Computed values

When a sheet of VSe2H (R3m) (1 layer) is calculated with PBEsol+DMFT, the maximum long-time d-shell magnetic moment in the paramagnetic phase is 0.000 Bohr magnetons and the max. instantaneous d moment is 1.760 Bohr magnetons.